Simulation summary

## cubic Laves phase LuAl2 (Fd-3m)
PET-OMat-S (machine-learned potential) results
remark: without LO-TO splitting
top zone-centre optical mode: 411 cm⁻¹